Simulation summary

According to r2SCAN+rVV10 with independent particles and HSE06's gap, InSb₂Se₄Cl in C2/m has an IPA optical dielectric constant of 10.98, a polarization anisotropy of the absorption onset of 0.29 eV and an α(589 nm) of 2.31 per μm.

According to r2SCAN meta-GGA, Th2Si(P2O7)3 in P63/m has a theoretical density of 3.68 g/cm^3, a ΔE vs. competing phases of 21 meV per atom and a cohesive energy per atom of 6.03 eV atom⁻¹.

At the r2SCAN+rVV10 level, Cs₂MgSiCl₆ in Fm3̄m shows a calculated minimum direct band gap of 3.13 eV.

At the r2SCAN+rVV10 with independent particles and HSE06's gap, at long wavelengths level, Na₂AgAs in Cmcm (gap: HSE06, wavelength: 589, thickness: 500) shows a n(0) (IPA) of 3.14 and a static birefringence Δn (IPA) of 0.798.

At the DFT (PBEsol) level, NH4LiCl2 in Pna21 shows a mean atomic volume of 15.2 A^3/atom.

At the r2SCAN meta-GGA level, LiMnSb in R-3m shows a theoretical density of 4.48 g/cm^3, a ΔE vs. competing phases of 38 meV per atom and a cohesive energy per atom of 2.93 eV atom⁻¹.

At the r2SCAN+rVV10 level, Hg2(CN)Cl in P4/nmm shows an E_form of 0.14 eV atom⁻¹.

At the r2SCAN meta-GGA level, Be₄SiC₃ in R3̄m shows an E_form of -0.04 eV atom⁻¹.

According to r2SCAN+rVV10, Nb₅B₈Cl₂ in P3̄m1 has a spin polarization of the current (negative for minority spin) of 0.0 %, a root-mean-square Fermi speed ⟨v_F²⟩^(1/2) of 5.80 10⁵ m/s, a lowest plasma frequency ω_p along any direction of 1.53 eV, a ρλ figure of merit of 11.9 10⁻¹⁶ Ω m², a ρλ along the best axis of 8.3 10⁻¹⁶ Ω m² and a ρ_0λ along the worst transport axis of 82.7 10⁻¹⁶ Ω m².

At the a learned potential, which relaxed it where DFT didn't level, Ni₂Si₃P₇ in Pm shows a MLIP-relaxed volume of 16.85 A^3/atom, a formation energy (MLIP relaxation, no DFT) of -0.217 eV atom⁻¹ and an energy relative to competing phases after MLIP-only relaxation of 91 meV per atom.

According to r2SCAN+rVV10, BeBrCl in Pmm2 has a theoretical density of 3.19 g/cm^3, a ΔE vs. competing phases of 40 meV per atom and a cohesive energy per atom of 3.61 eV atom⁻¹.

According to r2SCAN meta-GGA, K₂AgSbS₃ in P2₁3 has an average effective mass of the heavier carrier of 10.22 m₀ and a ratio of the larger to the smaller of the average electron and hole effective masses of 6.62.

At the HSE06 hybrid DFT level, NaTl(IO3)2 in R3 shows a calculated minimum direct band gap of 4.41 eV.

According to r2SCAN+rVV10, NaBiTe₂ in R3̄m has an E_form of -0.65 eV atom⁻¹.

At the r2SCAN meta-GGA level, Rh₃ZnGa₂ in P3̄m1 shows a theoretical density of 10.62 g/cm^3, a ΔE vs. competing phases of -6 meV per atom, a cohesive energy per atom of 4.63 eV atom⁻¹ and an electronic density of states at the Fermi level N(E_F) of 0.22 per eV per atom.

At the DFT (PBEsol) level, Cu₂Al₃ in P3̄m1 shows an e-ph-limited resistivity at room temperature, minimised over current direction of 6.92 micro-ohm cm, a ratio of the largest to the smallest principal resistivity of 1.25, a Ziman resistivity ρ_e-ph at T = 77 K of 0.97 micro-ohm cm, a temperature coefficient of the phonon-limited resistivity at room temperature of 0.38 % per K, a Drude transport lifetime τ_tr at room temperature of 17.6 fs and an unscreened plasma energy ħω_p calculated with the PBEsol functional of 6.13 eV.

According to r2SCAN+rVV10, CaSnSe₂ in R3̄m has a theoretical density of 4.91 g/cm^3, a ΔE vs. competing phases of 73 meV per atom and a cohesive energy per atom of 4.11 eV atom⁻¹.

At the HSE06 hybrid DFT level, BaSr₄Au₂O₈ in I4/mmm shows a calculated bandgap energy of 3.02 eV.

According to HSE06 hybrid DFT, BaBeF4 in I41/amd has a calculated minimum direct band gap of 9.60 eV.

At the r2SCAN+rVV10 level, VO(AsO4) in C2/m shows a theoretical density of 3.66 g/cm^3 and a cohesive energy per atom of 5.04 eV atom⁻¹.

According to r2SCAN with independent particles and G0W0's gap, at long wavelengths, BaSn₄Ta₄O₁₅ in Cm (gap: G0W0, wavelength: 285, thickness: 500) has a n(0) (IPA) of 2.15 and a static birefringence Δn (IPA) of 0.122.

At the HSE06 hybrid DFT level, Rb₂W₄O₁₃ in Pbcm shows a calculated minimum direct band gap of 3.99 eV.

According to Boltzmann equation in PET-OMat (on a structure that the potential relaxed and DFT didn't), SrNiRh2O6 in P-31m (temperature: 300) has an average lattice thermal conductivity at room temperature from the Boltzmann transport equation with a machine-learned potential of 3.20 W m⁻¹ K⁻¹, a lattice thermal conductivity (LTC) along the highest-LTC direction, MLFF-based BTE, 300 K of 3.80 W m⁻¹ K⁻¹, a smallest principal value of the MLIP-based BTE lattice thermal conductivity tensor at room temperature of 2.10 W m⁻¹ K⁻¹, a κ_L anisotropy (max/min) at room temperature from the phonon BTE with an ML potential of 1.77, a Tr(κ_L)/3 of the isotope-pure crystal at room temperature from the phonon Boltzmann equation with an ML interatomic potential of 3.20 W m⁻¹ K⁻¹ and a phonon ⟨Γ/ω⟩ at room temperature (MLIP, BTE) of 2.1 %.

At the r2SCAN meta-GGA level, LiNb₂B₂ in P4/mbm shows a mean atomic volume of 11.5 A^3/atom.